DFT results

PBE gives neutral interstitial thallium in Tl3ClBr2 (P-6m2) ((0001) biaxial strain ε = -2.4% (indexed on the ordered crystal's axes), 24 atoms per cell, elemental reference states) a defect formation energy of 1.12 eV. PBE predicts that a neutral Al-on-Ru antisite in RuRhAgAl (F-43m) (32-atom cell, from the pure elements) has a defect formation energy of -1.49 eV. r2SCAN predicts that a neutral Ga vacancy in a sheet of InGaS2 (36-atom cell, from the pure elements) has a defect formation energy of 2.83 eV. r2SCAN gives a neutral Zn vacancy (site 6 of 7) in ZnS (Cm) (42-atom cell, Zn-rich) (remark: doubtful: it includes the strain energy of another functional's geometry) a defect formation energy of 4.57 eV.